Simulation summary

HSE06@PBE predicts that MgO has a calculated band-gap energy of 6.52 eV. In the lab, it shows a band gap of 7.8 eV (rock-salt, approximate).